Calculations on Si on C's site next to interstitial O in 4H-SiC (P63mc) (4H polytype, charge +1, spin 1/2, on the quasi-cubic site of C, about C1 symmetry, nucleus: Si with 1 O at 1.63 Å and 3 Si at 2.12 to 2.28 Å, part of the defect and with the most spin) with DD-PBE0 on HSE06 geometries (remark: this charge is never the stable one; the isotropic part lacks core polarization) yield an A_iso(²⁹Si) of -52.0 MHz and a ²⁹Si dipolar hyperfine coupling T (A∥ = a_iso + 2T) of -53.0 MHz. With r2SCAN on HSE06 geometries, we obtain for the Pt-Te pair (Pt_Si–Te_Si) in Si (charge +1, spin 1/2, about Cs symmetry, nucleus: Si with 4 Si at 2.35 to 2.37 Å, 3.88 Å from the atom with the most spin, mean of 2 alike) (remark: the isotropic part lacks core polarization) an A_iso(²⁹Si) of -35.8 MHz and a ²⁹Si dipolar hyperfine coupling T (A∥ = a_iso + 2T) of -4.90 MHz.